DFT results

## BiAs3Te6 (R3m, no. 160), gap: HSE06, wavelength: 193, thickness: 500
r2SCAN with independent particles and HSE06's gap, at long wavelengths results
independent-particle refractive index in the long-wavelength limit: 7.85
zero-frequency birefringence at the independent-particle level: 0.530

## BaP4Te2 (Pnma)
r2SCAN+rVV10 results
net magnetic moment μ: 0.00 Bohr magnetons per atom

## β-ZnMoO4
HSE06, on the structure from r2SCANh, of the electrons alone, at long wavelengths results
HSE06 refractive index: 2.214
Δn (HSE06): 0.202

## Ba(ClO4)2 (Fddd, no. 70)
r2SCAN+rVV10 results
energy separation to the next conduction band at the CBM: 0.20 eV
smallest separation ΔE_min to the next band for near-edge hole states: 0.00 eV
smallest principal effective mass of holes: 5.08 m0
magnitude of the exchange splitting of the valence band edge: 0.00 eV
splitting between the top two valence bands at the VBM: 0.02 eV

## In3MoO7 (P21, no. 4)
r2SCAN+U results
density: 6.87 g/cc
ΔE vs. competing phases: 81 meV/atom

## Cu2MgIn2S5 (C2221, no. 20)
r2SCAN with the gap of HSE06, with independent particles results
film k at 248 nm: 0.80
film RI at 248 nm: 2.72

## zinc-blende BeTe
DD-r2SCANH with spin-orbit coupling results
offset of the lowest direct gap above the band gap computed with DD-r²SCANH: 1.74 eV

## CuVF6 (P-1)
r²SCAN results
κ-weighted median phonon MFP (r2SCAN, BTE, 300 K): 11.7 nm
four-phonon contribution to the total scattering rate of heat-carrying phonons at room temperature (BTE, r2SCAN): 16.7 %

## Sn(OH)Cl (C2/m, no. 12)
r2SCAN+rVV10 results
net magnetic moment μ: 0.00 Bohr magnetons per atom

## Hg2TeO5 (Pna21), wavelength: 248, thickness: 2000, diameter: 50, bias: 3, gap: HSE06, bands: semilocal, electron mobility: 100, permittivity: 15
a device simulation on DFT inputs results
remark: with an input set by hand
μn (photodiode): 100.0 cm²/(V s)

## CdAlSbSe (R3m, no. 160)
AMSET without the carriers' screening of phonons (r2SCAN's bands fitted to HSE06's, with spin-orbit coupling) results
POP share of the total electron scattering rate at 600 K (pure crystal): 97 %
AMSET n-type PF_best/PF_worst at 600 K and the optimal doping for the best axis: 1.4
(S²σ)_max along the best-performing axis (n-type, T = 600 K, AMSET): 8.1 μW/(cm K²)
n-type electrical conductivity from AMSET at a carrier density of 10¹⁹ cm⁻³ and T = 600 K: 231 S/cm
AMSET-calculated mobility at 600 K for an electron concentration of 10¹⁹ cm⁻³: 144 cm²/(V s)

## CuAl2O4 (I41/amd, no. 141)
r2SCAN+U results
density: 4.61 g/cc
ΔE vs. competing phases: 42 meV/atom
lab value: CuAl2O4 (spinel, Fd-3m): density 4.625 g/cm³ (X-ray density)

## InAlO3 (P63/mmc, no. 194)
HSE06 results
calculated lowest direct bandgap: 4.44 eV
calculated SOC-corrected band gap: 4.11 eV

## Mg2OsH6 (Fm-3m)
r²SCAN results
density: 5.55 g/cc
ΔE vs. competing phases: -122 meV/atom
E_coh per atom: 3.24 eV/atom

## Sc3AlB4 (P-6m2), spin-orbit: if heavy
r²SCAN results
phonon-limited resistivity at room temperature along the most conductive direction (r2SCAN, with any spin-orbit correction): 19.68 μΩ-cm
ρ_max/ρ_min over directions (r2SCAN, SOC-corrected where applicable): 1.86
electrical resistivity due to phonon scattering at 77 K in the Ziman approximation, using r2SCAN with any correction for spin-orbit interaction: 3.17 μΩ-cm
relative temperature coefficient of the electron-phonon resistivity, d(ln ρ)/dT, at room temperature: 0.410 % per K
electron Drude lifetime τD at room temperature from r2SCAN, with spin–orbit correction if any: 8.0 fs
r2SCAN plasma energy including any spin-orbit correction: 5.11 eV

## CsLiCdTe2 (I-4m2, no. 119), temperature: 300, mass of: Cd, mass: 200.6
Boltzmann equation in r2SCAN+rVV10, with Cd's mass set to 200.6 results
r2SCAN Boltzmann-transport lattice thermal conductivity κ_lat at room temperature, averaged over x, y and z, with the mass of one element artificially changed: 1.18 W/(m·K)
phonon thermal conductivity κph in the highest-κ direction at room temperature, from the Boltzmann equation with r2SCAN and a modified mass for one element: 1.38 W/(m·K)
r2SCAN BTE phonon thermal conductivity κph in the direction of poorest heat conduction at room temperature, with one element assigned a different mass: 0.77 W/(m·K)
ratio of maximum to minimum directional lattice thermal conductivity at room temperature from the Boltzmann transport equation with r2SCAN and an altered atomic mass for one element: 1.79
direction-averaged κL at room temperature without isotope scattering (r2SCAN phonon BTE, modified atomic mass for one element): 1.19 W/(m·K)
average phonon linewidth-to-frequency ratio at room temperature from the r2SCAN Boltzmann transport equation with the mass of one element modified: 2.80 %

## Y2(CN2)3 (R-3c)
r²SCAN results
largest principal value of the r2SCAN BTE lattice thermal conductivity tensor at room temperature: 3.92 W/(m·K)

## Ag2HgSnS4 (I-42m, no. 121)
r2SCAN+rVV10 results
shear elastic modulus: 12 GPa
E: 35 GPa

## WTeSe (P-3m1, no. 164), temperature: 300, mass of: Se, mass: 32.1
Boltzmann equation in r2SCAN+D4, with Se's mass set to 32.1 results
wave-like tunneling fraction of the lattice thermal conductivity at room temperature from the Boltzmann transport equation in r2SCAN with the mass of one element altered: 0.00 %
four-phonon contribution to the total scattering rate of heat-carrying phonons at room temperature with one element's mass modified (BTE, r2SCAN): 3.0 %
Λ50 at room temperature (phonon BTE, r2SCAN, mass of one element changed): 143.7 nm
κL along a at room temperature (BTE, r2SCAN, one element's mass modified): 41.39 W/(m·K)
κl,b (300 K, BTE, r2SCAN, mass substitution on one element): 41.39 W/(m·K)
phonon thermal conductivity in the c direction at room temperature from the BTE with r2SCAN force constants and one element assigned a different mass: 1.89 W/(m·K)

## K2BeSnTe4 (I-42m)
r²SCAN results
density: 4.55 g/cc
ΔE vs. competing phases: 29 meV/atom
E_coh per atom: 2.95 eV/atom

## double perovskite Sr2CuTeO6
HSE06 results
Λ at κ_cum/κL = 0.5 (HSE06 phonon BTE, 300 K): 6.3 nm
Γ_4ph/Γ_total of heat-carrying modes (300 K, BTE, HSE06): 19.1 %
κL enhancement of the isotopically pure crystal over natural abundance at room temperature in HSE06: 0.26 %

## ScInS3 (R3m, no. 160)
optB86b-vdW results
E_f: -1.28 eV/atom

## pyrochlore Lu2Ti2O7
a fit to the RPA's screening (on r2SCAN's bands) results
range-separation parameter: 1.45 Å⁻¹

## Rb2Te2 (Pbam, no. 55)
vdW-DF-cx results
E_f: -0.86 eV/atom